Calculations on the etch step F2(g) → 2 F (together on a further Si), with the surface's Si-Si and Si-H parted, and Si-H formed (the first reaction of F2 near the Si-Si dimer bond of (*Si)2(*SiH)SiF) on silicon (100)-(2×1) with a single hydrogen on each dimer atom (cell area 1.18 nm²) with r2SCAN+rVV10 (remark: this method missed its lab check on barriers; another bond may react more easily; other bonds change too; the saddle may be that of another motion) yield a reverse barrier of 7.39 eV.
Calculations on the etch step I(g) → I (on its neighbour Ge), with the surface's Ge-Ge (the named bond) parted, and Ge-H formed (the first reaction of I• near the Ge-Ge dimer bond of (*Ge)2(*GeH)GeI) on germanium (100)-(2×1) with a single hydrogen on each dimer atom (cell area 1.28 nm²) with HSE06-D3(BJ)//r2SCAN+rVV10 with a ωB97M-V cluster correction (remark: r2SCAN+rVV10 missed its lab check on barriers; a barrierless path may exist; another bond may react more easily; its electronic state is in doubt; semilocal DFT tends to lower or remove radicals' barriers) yield a reverse barrier of 0.38 eV.
Calculations on an O vacancy near the interface of SiO2 on Si0.5Ge0.5(001) strained to Si (0.9 Å into the Si0.5Ge0.5 from interface 1, total charge 0, reaction: Si-Si + H2O → Si-OH + H-Si) with DFT-HSE06 (remark: one path at one site in one model; the bonds that change differ from those named; not checked against measurements) yield a reverse barrier of 1.44 eV.
With RPBE//r2SCAN+rVV10, we obtain for the etch step (*NH)2(*O)Si(OH) + HF(g) + HF(g) → (*NH)2(*O)SiF + HF(g) + H2O(g) (HF replacing OH, with a second HF as the proton's relay) on amorphous Si2N2O with 1.7 NH2, 3.4 OH and 3.4 NH per nm² (at the Si that starts bonded to O at 1.62, O at 1.66, N at 1.70 and N at 1.73 Å, whose 1.62 Å bond breaks, 1.18 nm² cell) (remark: r2SCAN+rVV10 missed its lab check on barriers; a higher saddle may lie on the way; its edge-sharing tetrahedra may be unusually reactive; one patch of a glass that a learned potential made; one site of one small amorphous model; the saddle covers only a later part of the step; the saddle covers only part of the step; the surface is metastable, as it has a lower form) a ΔE‡_rev (adsorbed products → TS) of 1.13 eV.
Calculations on a near-interface Si dangling bond with two O and one Si back-bonds at SiO$_{2}$ on Si(111) (1.4 Å into the amorphous SiO2 from interface 1, total charge +1, reaction: Si-H + H in a bond of the channel → bare Si + H2) with DFT-HSE06 (remark: one path at one site in one model; this method missed its lab check) yield a reverse barrier of 1.09 eV.
Calculations on DB_As (back bonds to two Ga and one In) near the interface of Al$_{2}$O$_{3}$ with (110)-oriented In$_{0.5}$Ga$_{0.5}$As (1.1 Å into the In0.5Ga0.5As from interface 2, the lower (110) face of In0.5Ga0.5As against Al2O3, total charge 0, reaction: As-H → bare As + H on a nearby anion) with HISS (remark: one path at one site in one model; an end point may not be fully relaxed; the climb out of an intermediate well exceeds this barrier; more than one step, with one saddle converged; not checked against measurements) yield a reverse barrier of 0.94 eV.
With DFT-r2SCAN, we obtain for an O vacancy near the interface of the (001) face of monoclinic HfO$_{2}$ on amorphous SiO$_{2}$ (0.6 Å into the amorphous SiO2 from interface 2, total charge +1, reaction: H in the O vacancy → the vacancy + H on a nearby anion) (remark: one path at one site in one model; the end is hardly a minimum; the products have a lower arrangement; not checked against measurements) a reverse barrier of 0.02 eV and a reaction energy, ΔE of 2.63 eV.
With ωB97M-V//r2SCAN+rVV10 with a CCSD(T) cluster correction, we obtain for the reaction O-H* + SiMe3Cl + H2O → O-SiMe3* + HCl + H2O (first ligand exchange) on hydroxylated α-cristobalite SiO$_{2}$(101) with 4.9 single silanols per nm² (surface supercell of 1.63 nm²) (remark: r2SCAN+rVV10 missed its lab check on barriers) a reverse reaction barrier, largest minimum-to-saddle-point rise of 1.14 eV.
Calculations on the ligand transfer F* + SiCl4 → Cl* + SiFCl3, which hands Cl to a top In atom (originally bonded to 6 F; already with 2 Cl in place of as many F) on InF3(01-12) (1.17 nm² cell) with r2SCAN+rVV10 (remark: this method missed its lab check on barriers; a higher saddle may lie on the way; other bonds change too; the saddle covers only a later part of the step; the saddle covers only part of the step) yield a barrier for the reverse step, starting from the adsorbed products of 1.82 eV.
With HSE06-D3(BJ)//r2SCAN+rVV10, we obtain for the etch step *AlF2 + *N + HF(g) + H2O(g) → *AlF2-F + *N-H + H2O(g) (HF splitting its H-F bond over AlF2 and N, with H2O as the proton's relay) on AlN(0001), with three F for every four top Al atoms (1.00 nm² cell) (remark: not checked against measurements; a barrierless path may exist; a higher saddle may lie on the way; a lower path may exist; other bonds change too; the polar slab has an unscreened field; the product isn't quite the equation's; the saddle covers only a later part of the step; the saddle covers only part of the step) a ΔE‡_rev (adsorbed products → TS) of 1.03 eV.
Calculations on the ligand transfer F* + B(OCH3)3 → OCH3* + BF(OCH3)2, which hands OCH3 to a top La atom (originally bonded to 9 F) on LaF$_{3}$ surface with (0001) orientation (cell area 1.33 nm²) with HSE06-D3(BJ)//r2SCAN+rVV10 (remark: r2SCAN+rVV10 missed its lab check on barriers; a higher saddle may lie on the way; a lower path may exist; the saddle covers only a later part of the step; the saddle covers only part of the step) yield a barrier for the reverse step, starting from the adsorbed products of 0.87 eV.
With RPBE, we obtain for V_O near the SiO$_{2}$/Si$_{0.75}$Ge$_{0.25}$(001) interface, Si$_{0.75}$Ge$_{0.25}$ strained to Si (5.7 Å into the amorphous SiO2 from interface 1, total charge 0, reaction: Si-Si + HCl → Si-Cl + H-Si) (remark: one path at one site in one model; an end point may not be fully relaxed; may include a change elsewhere in the stack; more than one step, with one saddle converged; not checked against measurements) a reverse barrier of 2.34 eV.
With DFT-r2SCAN, we obtain for a gallium dangling bond back-bonded to three nitrogen atoms near the interface of SiO$_{2}$ on polar GaN faces (0.7 Å into the GaN from interface 1, the Ga face, (0001), of GaN against SiO2, total charge 0, reaction: among the atoms of Ga-F + H2O, a step that breaks Ga-O, Ga-F and O-H and forms Ga-O, Ga-O and F-H) (remark: one path at one site in one model; a more direct path may be much lower; an end point may not be fully relaxed; may include a change elsewhere in the stack; the path dips below its end; not checked against measurements) a reverse barrier of 0.07 eV.
With DFT-r2SCAN, we obtain for a regular O atom near the interface of HfO$_{2}$ on Si(001) (0.0 Å into the Si from interface 1, the upper (001) face of Si against HfO2, total charge +1, reaction: H in a bond of the channel → H on the interface's O) (remark: one path at one site in one model; an end point may not be fully relaxed; the products have a lower arrangement; not checked against measurements) a reverse barrier of 0.68 eV and a reaction energy, ΔE of 1.05 eV.
With HISS, we obtain for oxygen vacancy (V_O) close to the interface between amorphous ZrO$_{2}$ and amorphous Al$_{2}$O$_{3}$ (0.9 Å into the amorphous Al2O3 from interface 1, total charge +2, reaction: H in the O vacancy + H on a nearby anion → the vacancy + H2) (remark: one path at one site in one model; an end point may not be fully relaxed; may include a change elsewhere in the stack; the products have a lower arrangement; not checked against measurements) a reverse barrier of 0.93 eV and a reaction energy, ΔE of -0.01 eV.
Calculations on the reaction Sb(CH3)3(g) → Sb(CH3)2* + CH3* (dissociative adsorption) at the two atoms of one dimer (bare As and bare As) on clean (001) surface of GaAs in the c(4×4)β structure (middle dimer of the dimer group, 1.28 nm² slab cell) with r2SCAN+rVV10 (remark: this method missed its lab check on barriers; one fragment hasn't reached its own site; other bonds change too) yield a reverse barrier of 1.50 eV.
Calculations on a normal As-As bond close to the interface between Al$_{2}$O$_{3}$ and the As-terminated GaAs(001) surface (1.5 Å into the GaAs from interface 2, the lower As-terminated (001) face of GaAs against Al2O3, total charge +1, reaction: among the atoms of As-H-As, a step that breaks As-H, As-As and O-Al and forms As-As, As-Al and O-H) with DFT-r2SCAN (remark: one path at one site in one model; a more direct path may be much lower; an end point may not be fully relaxed; more than one step, with one saddle converged; the products have a lower arrangement; not checked against measurements) yield a reverse barrier of 0.41 eV.
Calculations on near-interface V_O, SiO$_{2}$ on the polar faces of Al$_{0.25}$Ga$_{0.75}$N (5.9 Å into the amorphous SiO2 from interface 1, the metal face, (0001), of Al0.25Ga0.75N against SiO2, total charge 0, reaction: among the atoms of Si-Si + H2, a step that breaks H-H and forms Si-H and Si-H) with r2SCAN+rVV10 (remark: one path at one site in one model; a more direct path may be much lower; may include a change elsewhere in the stack; not checked against measurements) yield a reverse barrier of 4.38 eV.
With RPBE//r2SCAN+rVV10, we obtain for the reaction TiCl4 → TiCl3* + Cl* (dissociative adsorption) on bare GaN(10-10) (simulation cell of area 0.99 nm²) (remark: r2SCAN+rVV10 missed its lab check on barriers; a higher saddle may lie on the way; other bonds change too; the saddle covers only a later part of the step; the saddle covers only part of the step) a reverse barrier of 0.25 eV.
With HSE06-D3(BJ)//r2SCAN+rVV10, we obtain for the ligand transfer Cl* + Ga(CH3)3 → CH3* + GaCl(CH3)2, which hands CH3 to a top Hf atom (originally bonded to 4 O and 3 Cl) on Cl-terminated ($\bar{1}$11) surface of monoclinic HfO$_{2}$ with 9.2 Cl atoms per nm² (cell area 1.31 nm²) (remark: r2SCAN+rVV10 missed its lab check on barriers; a far lower form of the product probably exists; a lower path may exist; includes the strain of a crowded layer; the saddle may be that of another motion) a barrier for the reverse step, starting from the adsorbed products of 1.12 eV.
With HISS, we obtain for an O vacancy near the interface of amorphous La2O3 on amorphous SiO2 (0.3 Å into the amorphous SiO2 from interface 1, total charge +2, reaction: H in the O vacancy + H on a nearby anion → the vacancy + H2) (remark: one path at one site in one model; the end was held apart, and is no minimum; the H2 is bound to the site; a doubtful saddle; no saddle lies above both ends; not checked against measurements) a reverse barrier of 0.00 eV.
With HISS, we obtain for a dangling bond on an In atom bonded to two P and one O, close to the interface of In-terminated InP(001) with Al$_{2}$O$_{3}$ (0.4 Å into the InP from interface 2, the lower cation-terminated (001) face of InP against Al2O3, total charge +1, reaction: In-H → bare In + H in a nearby bond) (remark: one path at one site in one model; the atom ends bonded to another, not bare; the bonds that change differ from those named; the products have a lower arrangement; not checked against measurements) a reverse barrier of 0.80 eV.
With RPBE//r2SCAN+rVV10, we obtain for the reaction W(CO)6 → W(CO)5* + CO* (dissociative adsorption) on bare TiN(100) (1.16 nm² cell) (remark: r2SCAN+rVV10 missed its lab check on barriers; a higher saddle may lie on the way; its electronic state is in doubt; the saddle covers only a later part of the step; the saddle covers only part of the step; the saddle may be that of another motion) a reverse barrier of 0.51 eV.
Calculations on oxygen vacancy near the interface of (0001)-oriented Al$_{0.25}$Ga$_{0.75}$N with Al$_{2}$O$_{3}$ (2.7 Å into the amorphous Al2O3 from interface 1, the Ga face, (0001), of Al0.25Ga0.75N against Al2O3, total charge +2, reaction: H in the O vacancy + H on a nearby anion → the vacancy + H2) with DFT-HSE06 (remark: one path at one site in one model; the products have a lower arrangement; not checked against measurements) yield a reverse barrier of 0.60 eV and a reaction energy, ΔE of 0.57 eV.